We ran DFT (LDA) on the GaNiZr4(1 0 1) surface in P4/mcc (8.2 Å thin film) and found that its work function is 3.87 eV.

We ran DFT-r2SCAN on a (001) film of VHfO4 (~10 Å thick ({110} of the parent tetragonal lattice), outermost O replaced by Se) (remark: doubtful) and found that its work function is 6.19 eV.

We ran DFT-PBEsol on the Ru2Ta(0 0 1) surface in I41/amd (12.0 Å thin film) and found that its work function is 4.91 eV.

When the Ni2HfSi2(1 0 0) surface in I4/mmm (3.7 Å thin film) is calculated with DFT-r2SCAN, the work function is 4.48 eV.

We ran MVS on the InAuPd4(0 1 0) surface in C2/m (7.8 Å thin film) and found that its work function is 4.71 eV.

When the NiPtCoFe3(1 1 0) surface in P4mm (7.5 Å thin film) is calculated with DFT-PBEsol, the work function is 4.90 eV.

When the ZnCaBa(1 1 0) surface in P4/mmm (10.9 Å thin film) is calculated with DFT-HSE06, the work function is 2.62 eV.

When the InCuAgAu(11-20) surface in P3m1 (8.9 Å thin film) is calculated with DFT-HSE06, the work function is 4.27 eV.

When an As substitutional on Te (site 5 of 6) in a sheet of Bi2SbGaTe6 (1 of 12 replaced) is calculated with DFT (LDA), the work function is 5.40 eV.

When a (110) film of GaAgPd2 (t ≈ 8 Å, outermost Ag atoms replaced with Cu) is calculated with DFT-r2SCAN, the work function is 4.65 eV.

When the Ga5Rh2(0 0 1) surface in C2/c (10.7 Å thin film) is calculated with DFT-r2SCAN, the work function is 4.24 eV.

When the V3HfC4(11-20) surface in R-3m (7.5 Å thin film) is calculated with DFT-PBEsol, the work function is 3.95 eV.

When the In2Zn2Mg2Sr(11-20) surface in R-3m (4.6 Å thin film) is calculated with DFT-r2SCAN, the work function is 3.71 eV.

When the Mn2GeO4(0 1 0) surface in Pbam (4.6 Å thin film) is calculated with DFT-PBEsol (remark: not the ground state), the work function is 3.76 eV.

When the Al3Ag5(1 0 0) surface in C2/m (13.9 Å thin film) is calculated with TM, the work function is 4.30 eV.

We ran DFT-HSE06 on a (11-20) film of Y2PtTe (about 12 Å thick (on the ordered crystal's own axes), with Pd for the outermost Pt) and found that its work function is 3.23 eV.

When the (0001) surface of Ir3Rh in P63/mmc (6.6 Å film) is calculated with DFT-r2SCAN, the work function is 5.63 eV.

We ran DFT-r2SCAN on the GaInPd2(1 1 0) surface in P4/mmm (4.3 Å thin film) and found that its work function is 4.60 eV.

When the (11-20) surface of SrCaAu2Zn2 in P-3m1 (6.8 Å film) is calculated with HSE12s, the work function is 3.27 eV.

When the Te(0001) surface in P3121 (7.9 Å thin film) is calculated with DFT (LDA), the work function is 4.70 eV. In experiments on Te (P3121), the work function is 4.8 eV (photoelectric).

When a sheet of RhSb3S8 in R-3m (1 ML) is calculated with r2SCAN+D3(BJ), the work function is 5.21 eV.

We ran BEEF-vdW on the GaCr2C(11-20) surface in R3m (8.5 Å thin film) and found that its work function is 4.39 eV.

We ran DFT-HSE06 on the Rh5Ge3(1 0 0) surface in Pbam (5.4 Å thin film) and found that its work function is 4.61 eV.

When the NiCo3Mn4(1 1 0) surface in P4/mmm (10.0 Å thin film) is calculated with DFT-HSE06, the work function is 4.10 eV.